formula  space group  theory  TiO2–HfO2 mixing energy (P42/mnm endmembers as reference) [meV/atom]
ordered Hf0.5Ti0.5O2  I4_1md  LDA  19.89
ordered Hf0.75Ti0.25O2  Immm  r2SCAN+D3(BJ)  20.68